orthorhombic antipolar ZrO₂ (space group No. 61, Pbca) containing yttrium on 6.25% and molybdenum on 3.12% of its cation sites, σ = 0, single SQS configuration, Zr₂₉Y₂MoO₆₄
functional: DFT (LDA)
remark: not checked against measurements
calculated bandgap (counting any defect levels): 2.00 eV